Simulation summary

MgZnSe2 (P-4m2), Ti on Mg's site, an ordered alloy
functional: r2SCAN+rVV10 with HSE06 band edges
remark: less sure for a partly filled d or f shell; the host's gap may be too narrow; this method missed its lab check
transition level above valence band (+2/+1): 0.90 eV
transition level below conduction band (+2/+1): 2.05 eV
transition level above valence band (+1/0): 1.91 eV
transition level below conduction band (+1/0): 1.03 eV

adsorbed CHNH₂ on Al/Ru-terminated RuAl(110)
functional: RPBE//rev-vdW-DF2
remark: the same calculation in rev-vdW-DF2 missed its lab check
formation energy (against CH4(g), NH3(g) and H2(g)): 1.49 eV

bare Mo(110) surface, band of the symmetric Mo-Si stretch of SiH bonded to three Mo (one mode per cell) at the reacting site after the step SiH3(NiPr2) → SiH3* + NiPr2*, computational cell 1.1 nm² in area
functional: rev-vdW-DF2
remark: the product may have lower forms
mean length of the stretching bonds: 2.542 Å

perovskite-type SrTiO₃ in which bismuth replaces 2 of the strontium atoms and scandium replaces 2 of the titanium atoms in 8 formula units, stress-free SQS, single configuration, sp. gr. Cc, pseudocubic c ≥ b ≥ a
functional: r2SCAN+rVV10
remark: not checked against measurements; omits the quantum motion that keeps real SrTiO3 non-polar; includes local shifts around the defects
mean polar displacement of Ti along a: 0.067 Å
mean polar displacement of Ti along b: 0.094 Å
mean polar displacement of Ti along c: 0.094 Å

interstitial H at the coincidence interface of C54 TiSi2(001) with N-terminated wurtzite AlN(000-1), one solute atom per 0.79 nm², matched at 4:9 surface cells, rotated by 0.1°, AlN strained by 2.5% and 1.9%, with a the shortest axis and c the longest
functional: RPBE
remark: not checked against measurements; an idealized interface, with no sites tried inside the AlN
segregation energy from an interstitial site in bulk TiSi2 (negative if bound) (most stable site): -0.70 eV

gaseous MoCl5(OSiMe3), name: pentachloro(trimethylsiloxo)molybdenum
functional: binary-encounter-Bethe (BEB) theory on Hartree-Fock orbitals with an ωB97M-V threshold
remark: not checked against measurements
peak total electron-impact ionization cross section: 31.6 Å²
electron energy at the peak of the ionization cross section: 74 eV

the gas-phase protolysis Rh(CH2CHCH2)3 + CH3SH → Rh(CH2CHCH2)2(CH3S) + CH3CHCH2
functional: PW6B95-D3(BJ)//ωB97X-D3(BJ)
remark: the same calculation in ωB97M-V missed its lab check on activation energies
activation enthalpy at 298 K (from separated reactants, singlet path): 17.3 kJ/mol

α-quartz SiO2 (P3221), C on O's site next to Hf on Si's site, in its lowest form at each charge
functional: DD-r2SCAN
remark: the pair may not be bound; the supercell may bias an open shell's anisotropy; not checked against measurements
slope of the formation energy with tensile biaxial strain in the (001) plane (charge 0): -138 meV/%
slope of the formation energy with tensile strain under uniaxial stress along [100] (charge 0, minimum over orientations): -112 meV/%
slope of the formation energy with tensile strain under uniaxial stress along [100] (charge 0, maximum over orientations): 26 meV/%

gas-phase protolysis Ru(CH3)Cp(CO)2 + HCOOH → Ru(HCOO)Cp(CO)2 + CH4
functional: transition-state theory with Eckart tunneling on PW6B95-D3(BJ)//ωB97X-D3(BJ)
remark: the same calculation in ωB97M-V missed its lab check on rates; one step's saddle wasn't found in DFT
log10 of the rate constant in cm³ molecule⁻¹ s⁻¹ (100 °C, high-pressure limit): -29.9
log10 of the rate constant in cm³ molecule⁻¹ s⁻¹ (200 °C, high-pressure limit): -26.7
log10 of the rate constant in cm³ molecule⁻¹ s⁻¹ (300 °C, high-pressure limit): -24.5
log10 of the rate constant in cm³ molecule⁻¹ s⁻¹ (400 °C, high-pressure limit): -23.0

amorphous In-Ga-Zn oxide (In:Ga:Zn = 1:3:6), O atom (bonded to 1 Ga and 3 Zn; 3.22 Å from the defect) at an O vacancy (charge +2; the missing O was bonded to 1 Ga and 3 Zn; nearest metals Zn at 1.7 Å, Ga at 2.3 Å, Ga at 2.6 Å, Zn at 2.8 Å and Zn at 2.8 Å)
functional: HSE06 on r2SCAN geometries
remark: such values missed their lab check; a learned potential made the glass; includes a lasting rearrangement of the glass; the sign means little, as η is near 1
quadrupole coupling C_Q of ¹⁷O: 3.99 MHz

product complex for the gas-phase abstraction reaction ReCl₅ + SiCl₃ → ReCl₄ + SiCl₄, quartet spin state
functional: ωB97X-V
Re-Cl distance (bond that the reaction breaks): 2.76 Å
Re-Cl Mayer bond order (bond that the reaction breaks): 0.24
Si-Cl distance (bond that the reaction forms): 2.06 Å
Si-Cl Mayer bond order (bond that the reaction forms): 1.11

ordered Ga₀.₅Al₀.₅Sb (No. 115), B_Al, ordered compound, μi set to the pure elements
functional: hybrid DFT (HSE06)
remark: not checked against measurements
formation energy with Fermi level in mid gap: 1.95 eV
most stable charge with Fermi level in mid gap: 0.00 e
formation energy with Fermi level at valence band top (charge 0): 1.95 eV